DFT results

crystal; space group; system; method; remark; result
OH-terminated α-Al₂O₃(0001) with 15.3 bridging OH nm⁻²; -; "band of the antisymmetric Mo-F stretch of F bonded to Mo (mixed with the Mo-O stretch of OH bonded to Mo; bend of OH bonded to two Al; the higher in wavenumber of 2 such; one mode per cell) at the reacting site after the step O-MoF5* + H2O → O-MoF4(OH)* + HF (earlier: MoF6 binds at O-H and loses F as HF), lateral cell size 1.4 nm²"; PBEsol; the product may have lower forms; mean length of the bonds involved in the stretch 1.874 Å
W₃₆Si₅₄N₁₀ with an amorphous structure; -; melted and then quenched; PBEsol; a learned potential made the glass; gravimetric density 9.66 g/cm³
wurtzite AlN alloyed with Li and V at 4.17% and 4.17% of the cation sites, respectively; -; σ = 0, Al₄₄Li₂V₂N₄₈ SQS (one configuration), lowest path found for P reversal of 48 f.u., no constraint on the path; PBEsol; not checked against measurements; energy barrier for polarization reversal 81.5 meV per formula unit
IGZO; P2/m, #10; Si_Ga center, Ga and Zn ordered in rows, charge +1, Cs symmetry, local vibrational mode: the 3rd highest of 4, mainly a stretch of O-Si; r2SCAN; its lab check passed, but had no case like this; "mode frequency (harmonic) 810 cm^-1; harmonic wavenumber for ²⁸Si → ³⁰Si isotopic substitution at the Si atom of the defect 808 cm^-1"
gaseous GeCl2(NH2)2; -; name: diaminodichlorogermane; ωB97X-D3(BJ); -; vibrational zero-point energy 1.512 eV
gaseous ZnEtI; -; name: ethyliodozinc; binary-encounter-Bethe (BEB) theory on Hartree-Fock orbitals with an ωB97M-V threshold; not checked against measurements; "peak electron-impact TICS 13.6 Å²; electron kinetic energy at the ionisation cross-section peak (E_peak) 64 eV"
O vacancy with added H near the Si₄O₅N₂/Si(001) interface; -; at a depth of 0.3 Å in amorphous Si₄O₅N₂ from interface 1; HSE06; "one site in one model; its depth differs with its charge; this method missed its lab check"; ε(0/-1) − E_VBM, Si 0.96 eV
amorphous phase of In-Ga-Zn-O with 2:1:1 cation stoichiometry; -; O atom (bonded to 1 In, 1 Ga and 1 Zn at 1.85 to 2.05 Å), quenched sample no. 7, free of defects; HSE06 on r2SCAN geometries; "such values missed their lab check; a learned potential made the glass; the sign means little, as η is near 1"; ¹⁷O quadrupole coupling C_Q (eQV_zz/h) 3.92 MHz
ScAl7N8; Cm; In on Sc's site, an ordered alloy; r2SCAN with HSE06 band edges; -; stable dopant charge state q (the only one) 0.00 e
oxidative addition Mo(CO)₅(g) + SiH₂Cl₂(g) → MoH(SiHCl₂)(CO)₅(g); -; -; ωB97X-D3(BJ) (ωB97X-V for some structures); -; "entropy of the singlet transition state relative to the separated reactants at 298 K and 1 bar -176.2 J/(mol K); zero-point energy correction to the activation enthalpy from separated reactants (singlet pathway) 2.1 kJ mol⁻¹"
elementary step CH₃CH₂CH₂CH₂* → CH₃CH₂CH₂CH* + H* on the Ru/Si-terminated (110) surface of RuSi in the CsCl structure type; -; -; harmonic transition-state theory on RPBE//rev-vdW-DF2; -; "log10 k_fwd (s⁻¹) at 200 °C 4.1; log10 k_fwd (s⁻¹) at 300 °C 5.6; log10 k_fwd (s⁻¹) at 400 °C 6.7; log10 of the reverse rate constant in s⁻¹ at 300 °C, per site at unit coverages 9.9"
HfBr₄ (solid); -; molecular crystal, space group Pa-3, 8 formula units per primitive cell, hypothetical packing copied from the Ti analogue; rev-vdW-DF2; the real compound may be bridged, and far less volatile; "volumetric mass density 4.460 g/cm³; lattice constant 11.405 Å; lowest Γ-point optical phonon wavenumber 21 cm^-1"
one W atom on free-standing monolayer 1T-PtS2 with one S vacancy in the upper face; -; -; rev-vdW-DF2 on r2SCAN+rVV10 geometries; the same calculation in r2SCAN+rVV10 missed its lab check; transition-state energy relative to the isolated atom, for passage through the sheet -2.53 eV
bond scission in SiBrCl* yielding SiBr* + Cl* on Si-terminated HfSi(210) (axes chosen so that b < c < a); -; -; rev-vdW-DF2; not checked against measurements; ΔE_rxn (species adsorbed separately) -0.27 eV
CH₃CH₂CH₂CH₃ adsorbed on the Ir(211) surface; -; -; detailed balance with unit sticking on r2SCAN+rVV10//rev-vdW-DF2; the same calculation in rev-vdW-DF2 missed its lab check on binding energies; "log10 k_des (s⁻¹) at 200 °C 6.5; log10 k_des (s⁻¹) at 300 °C 8.0; log10 k_des (s⁻¹) at 400 °C 9.1"
fcc Cu(001) / bcc W(001) junction; -; stack given from the bottom upwards, 8:5 matched surface cells, coherency strain up to 0.5%, azimuthal misorientation 18° between successive crystals' close-packed rows; r2SCAN; "this method missed its lab check; an idealized interface; it has moments that may be an artifact"; work of adhesion between bottom Cu and top W 3.66 J m⁻²
the reaction Al(CH3)F2* → Al(CH3)F* + F* on Mo(111); -; -; optB88-vdW//rev-vdW-DF2; this method puts whole depositions too far uphill; ΔE_rxn (species adsorbed separately) 0.60 eV
surface reaction SiH₄(ads) + F(ads) → SiH₃(ads) + HF(ads) on Si-terminated IrSi(011) (lattice parameters b < a < c); -; -; r2SCAN+rVV10//rev-vdW-DF2; the same calculation in rev-vdW-DF2 missed its lab check; activation energy relative to the separately adsorbed reactants 1.76 eV
bare monoclinic WO3(001); -; ordered monolayer of the phosphonic acid C11H25O4P (R-PO(OH)2 → RPO3H* + H*, R = 11-hydroxyundecyl, H* on a surface anion), 1.84 molecules per nm², 1 per cell; rev-vdW-DF2; "this kind of calculation missed its lab check; protons moved, so the layer isn't quite the equation's product"; SAM thickness (uncoated surface's top atom to molecules' top atom, H atoms excluded) 6.3 Å
Sn(NO₃)₄ (solid); -; crystalline molecular solid, P21/c symmetry, primitive-cell Z = 4; rev-vdW-DF2; "this method missed its lab check on differences between like compounds; this functional's sublimation energies depend on the pseudopotentials"; "sublimation energy at 0 K without ZPE 82.2 kJ mol⁻¹; ΔH_subl at T = 298 K 76.9 kJ mol⁻¹; static sublimation energy without molecular relaxation 85.1 kJ mol⁻¹; negative of the monomer deformation energy in the crystal (−E_def) -2.8 kJ mol⁻¹"
Al(acac)Cl adsorbed on Al/Co-terminated CoAl(110); -; acac: acetylacetonate; rev-vdW-DF2; the program warned about an electronic state; "Al–O bond length in the adsorbate 1.86 Å; maximum C-O bond length within the adsorbate 1.46 Å; Al–Cl bond length in the adsorbate 2.12 Å"
one Pb atom on ideal, vacancy-free freestanding monolayer graphene; -; adsorption minimum, periodically repeated 72-atom sheet; r2SCAN+rVV10; -; Φ (atom side) 3.94 eV
the gas-phase ligand exchange InCl3 + AlH(CH3)2 → InHCl2 + Al(CH3)2Cl; -; -; PBE0-D3(BJ)//ωB97X-D3(BJ); not checked against measurements; ΔH_rxn at 298 K -85.1 kJ mol⁻¹
H-covered 4H-SiC(0001) with bilayer steps; -; "band of the Si-H stretch of SiH bonded to three C (one mode per cell) at the reacting site before the step H* + H* → H2(g) (at an atom of a step's edge and the lower terrace's nearest (C-H and Si-H); with very narrow terraces), 2.6 nm² cell"; rev-vdW-DF2; -; mean length of the bonds involved in the stretch 1.504 Å
the reaction TaNI2* + H* → TaNI* + HI* on N-terminated ε-TaN(10-11); -; -; rev-vdW-DF2; this method puts whole depositions too far uphill; ΔE_rxn (species adsorbed separately) 2.37 eV
hydroxylated monoclinic ZrO2(-111), with 2.3 terminal OH, 2.3 bridging OH and 2.3 H2O per nm²; -; reaction O-H* + HfCl4 → O-HfCl3* + HCl (first ligand exchange), periodic cell with a 1.33 nm² cross section; HSE06-D3(BJ)//r2SCAN+rVV10; not checked against measurements; "E(separated products) − E(separated reactants) -2.14 eV; pre-desorption reaction energy E_rxn (vs. separated reactants) -2.51 eV; desorption energy of the gas-phase product 0.37 eV"
the gas-phase dissociative ionization e⁻ + SnH2Br → SnH2⁺ (as loosely held pieces) + Br + 2 e⁻; -; -; PBE0-D3(BJ)//ωB97X-D3(BJ); not checked against measurements; 0 K thermochemical threshold energy 10.18 eV
amorphous phase of In-Ga-Zn-O with 1:1:4 cation stoichiometry; -; O atom (bonded to 4 Zn at 1.94 to 2.00 Å), quenched sample no. 1, free of defects; HSE06 on r2SCAN geometries; "such values missed their lab check; a learned potential made the glass"; ¹⁷O quadrupole coupling C_Q (eQV_zz/h) -1.73 MHz
clean Cu(111); -; "reaction tBuCOOH → O2CtBu* + H* (by O-H scission; tBuCOOH = pivalic acid), lateral cell area: 0.88 nm²"; r2SCAN+rVV10; this method missed its lab check on barriers; "activation energy from the adsorbed state 0.65 eV; ΔETS (vs. separated reactants) -0.18 eV"
amorphous SiO2 with 4.1 OH per nm²; -; "reaction [C6H4N3]* + MoO2Cl2 → Cl* + [C6H4N3]MoO2Cl at a full inhibitor layer of benzotriazole (bound by benzotriazole + OH* → C6H4N3* + H2O; 2.1 per nm²), less one molecule per cell,, 1.45 nm² cell"; HSE06-D3(BJ)//r2SCAN+rVV10; "not checked against measurements; an unconfirmed saddle; one patch of a glass that a learned potential made; the reference layer relaxed to a lower form; the slab has a lower form"; "ΔETS (vs. separated reactants) 0.68 eV; activation energy from the adsorbed state 1.51 eV"
amorphous BN with sp² bonding; -; one H2 molecule; r2SCAN on r2SCAN+rVV10 geometries; "not checked against measurements; the glass is a bond-switching model; for the intact gas, which may also react with the glass"; solution energy at the most stable site (relative to the free gas, negative if bound, median of 5 cells) -0.05 eV
clean (110) surface of NiAl; -; N atom (bonded to 3 H, and to Al of the surface) of intact adsorbed NH3, adsorbed at a surface density of 1.08 × 10¹⁴ per cm²; r2SCAN+rVV10; -; "internuclear distance of the nitrogen-hydrogen bond 1.02 Å; N(adsorbate)-Al(surface) bond distance 2.07 Å; height along the surface normal, measured from the adsorbate-free slab's topmost heavy atom 2.2 Å"